First-principles data

Task: estimate the RPBE on r²SCAN geometries result for Be on Ru's site in amorphous Ru37Ta37N26 (mean over sites) (remark: not checked against measurements; a learned potential made the glass; only 2 sites gave a value; sites were chosen for an easy hop of the host's atom).
Answer: hopping barrier to a neighbouring vacant Ru site 0.91 eV

Q: What does r²SCAN give for Ru-site Nb in amorphous Ru50Zr50 (average over sites) (remark: not checked against measurements; a learned potential made the glass; sites were chosen for an easy hop of the host's atom)?
A: The hopping barrier to a neighbouring vacant Ru site is 1.26 eV.